{"compound": "cleavage of the RuOI–I bond in gas-phase RuOI2", "method": "PBE0-D3(BJ)//ωB97X-D3(BJ)", "remark": "not checked against measurements; a ground state's spin is unsure", "BDE at 0 K [eV]": 2.42}
{"compound": "the gas-phase dissociation GaMe2(hfac) → GaMe2 + hfac", "system": "hfac: hexafluoroacetylacetonato", "method": "B2GP-PLYP-D3(BJ)//ωB97X-D3(BJ)", "remark": "not checked against measurements", "BDE at 0 K [eV]": 5.14}
{"compound": "gas-phase dissociation BH2(OiPr) → BH(OiPr) + H", "method": "B2GP-PLYP-D3(BJ)//ωB97X-D3(BJ)", "remark": "not checked against measurements", "BDE at 0 K [eV]": 4.35}
{"compound": "gas-phase dissociation SiH2(SMe2) → SiH2 + Me2S", "method": "PBE0-D3(BJ)//ωB97X-D3(BJ)", "remark": "not checked against measurements", "BDE at 0 K [eV]": 1.31}
{"compound": "the gas-phase dissociation PtCl(CO)2 → Pt(CO)2 + Cl", "method": "r2SCAN-D4//ωB97X-D3(BJ)", "remark": "not checked against measurements", "BDE at 0 K [eV]": 2.31}
{"compound": "gas-phase dissociation NEt → H2CN + CH3", "system": "parent molecule: ethylnitrene", "method": "B2GP-PLYP-D3(BJ)//ωB97X-D3(BJ)", "remark": "not checked against measurements", "BDE at 0 K [eV]": 0.92}
{"compound": "P(NCO)2 + NCO dissociation channel of the isolated P(NCO)3 molecule", "method": "r2SCAN-D4//ωB97X-D3(BJ)", "remark": "not checked against measurements", "BDE at 0 K [eV]": 3.45}
{"compound": "gas-phase diatomic HfCl dissociating to Hf + Cl", "method": "CCSD(T)//ωB97X-D3(BJ)", "remark": "not checked against measurements; an atom's spin-orbit lowering may be too small", "BDE at 0 K [eV]": 5.11}
{"compound": "Ga(SH)2 + SH dissociation channel of the isolated Ga(SH)3 molecule", "method": "PBE0-D3(BJ)//ωB97X-D3(BJ)", "remark": "not checked against measurements", "BDE at 0 K [eV]": 3.40}
{"compound": "W(CO)4 + C2H4 dissociation channel of the isolated W(C2H4)(CO)4 molecule", "method": "PBE0-D3(BJ)//ωB97X-D3(BJ)", "remark": "not checked against measurements", "BDE at 0 K [eV]": 1.81}
{"compound": "the gas-phase dissociation SiH(OMe)3 → SiH(OMe)2 + OCH3", "method": "ωB97M-V//ωB97X-D3(BJ)", "remark": "not checked against measurements", "BDE at 0 K [eV]": 5.22}
{"compound": "CF3CH=CHF → CF3CHCH + F (gas phase)", "system": "parent molecule: (E)-1,3,3,3-tetrafluoropropene", "method": "PBE0-D3(BJ)//ωB97X-D3(BJ)", "remark": "not checked against measurements", "BDE at 0 K [eV]": 5.27}
{"compound": "gas-phase dissociation GeMe(NH2) → Ge(NH2) + CH3", "method": "ωB97M-V//ωB97X-D3(BJ)", "remark": "not checked against measurements", "BDE at 0 K [eV]": 2.75}
{"compound": "cleavage of the AsCl2–H bond in gas-phase AsHCl2", "method": "CCSD(T)//ωB97X-D3(BJ)", "remark": "not checked against measurements", "BDE at 0 K [eV]": 2.78}
{"compound": "cleavage of the SeH–Br bond in gas-phase SeHBr", "method": "r2SCAN-D4//ωB97X-D3(BJ)", "remark": "not checked against measurements", "BDE at 0 K [eV]": 2.15}
{"compound": "gas-phase dissociation Sb(vinyl)Cl2 → SbCl2 + C2H3", "method": "B2GP-PLYP-D3(BJ)//ωB97X-D3(BJ)", "remark": "not checked against measurements", "BDE at 0 K [eV]": 2.83}
{"compound": "gas-phase dissociation SiMe2I2 → SiMe2I + I", "method": "PBE0-D3(BJ)//ωB97X-D3(BJ)", "remark": "not checked against measurements", "BDE at 0 K [eV]": 3.26}
{"compound": "gas-phase dissociation MgEt(NH2) → MgEt + NH2", "method": "B2GP-PLYP-D3(BJ)//ωB97X-D3(BJ)", "remark": "not checked against measurements", "BDE at 0 K [eV]": 3.52}
{"compound": "SeH + NCO dissociation channel of the isolated SeH(NCO) molecule", "method": "PBE0-D3(BJ)//ωB97X-D3(BJ)", "remark": "not checked against measurements", "BDE at 0 K [eV]": 2.52}
{"compound": "cleavage of the RhH2–H bond in gas-phase RhH3", "method": "PBE0-D3(BJ)//ωB97X-D3(BJ)", "remark": "not checked against measurements", "BDE at 0 K [eV]": 2.74}
{"compound": "gas-phase dissociation CF3CH2 → CH2=CF2 + F", "system": "parent molecule: 2,2,2-trifluoroethyl radical", "method": "ωB97M-V//ωB97X-D3(BJ)", "remark": "not checked against measurements", "BDE at 0 K [eV]": 2.63}
{"compound": "the gas-phase dissociation NbMe5 → NbMe4 + CH3", "method": "ωB97M-V//ωB97X-D3(BJ)", "remark": "not checked against measurements", "BDE at 0 K [eV]": 1.86}
{"compound": "the gas-phase dissociation InCl2(NH2) → InCl(NH2) + Cl", "method": "r2SCAN-D4//ωB97X-D3(BJ)", "remark": "not checked against measurements", "BDE at 0 K [eV]": 3.76}
{"compound": "the gas-phase dissociation SiCl3(NH3) → SiCl3 + NH3", "method": "CCSD(T)//ωB97X-D3(BJ)", "remark": "not checked against measurements", "BDE at 0 K [eV]": 0.27}
{"compound": "CoCl2 + OH dissociation channel of the isolated CoCl2(OH) molecule", "method": "CCSD(T)//ωB97X-D3(BJ)", "remark": "not checked against measurements", "BDE at 0 K [eV]": 2.03}
{"compound": "the gas-phase dissociation SnI → Sn + I", "method": "r2SCAN-D4//ωB97X-D3(BJ)", "remark": "not checked against measurements; an atom's spin-orbit lowering may be too small", "BDE at 0 K [eV]": 2.86}
{"compound": "the gas-phase dissociation CF3CH2OCF2CHF2 → CHF2CF2O + CF3CH2", "system": "parent molecule: 1,1,2,2-tetrafluoroethyl 2,2,2-trifluoroethyl ether", "method": "B2GP-PLYP-D3(BJ)//ωB97X-D3(BJ)", "remark": "not checked against measurements", "BDE at 0 K [eV]": 3.89}
{"compound": "cleavage of the SnBrI–I bond in gas-phase SnBrI2", "method": "B2GP-PLYP-D3(BJ)//ωB97X-D3(BJ)", "remark": "not checked against measurements", "BDE at 0 K [eV]": 0.95}
{"compound": "the gas-phase dissociation AlH3(NMe3) → AlH3 + NMe3", "method": "PBE0-D3(BJ)//ωB97X-D3(BJ)", "remark": "not checked against measurements", "BDE at 0 K [eV]": 1.37}
{"compound": "AgCl + CO dissociation channel of the isolated AgCl(CO) molecule", "method": "PBE0-D3(BJ)//ωB97X-D3(BJ)", "remark": "not checked against measurements", "BDE at 0 K [eV]": 1.18}
{"compound": "cleavage of the SiH2(OCH2CF3)–H bond in gas-phase SiH3(OCH2CF3)", "method": "B2GP-PLYP-D3(BJ)//ωB97X-D3(BJ)", "remark": "not checked against measurements", "BDE at 0 K [eV]": 3.85}
{"compound": "gas-phase dissociation BCl2(dmp) → BCl2 + dmp", "system": "dmp: 3-dimethylaminopropyl", "method": "B2GP-PLYP-D3(BJ)//ωB97X-D3(BJ)", "remark": "not checked against measurements", "BDE at 0 K [eV]": 5.35}